DFT results

crystal & symmetry & functional & result \\
\hline
MnSbSe2I & C2/m & DFT-HSE06 & computed bandgap 1.84 eV \\
BiI3 (bismuth iodide) & Cmcm & r2SCAN+rVV10 & magnetic moment per atom 0.00 μB per atom \\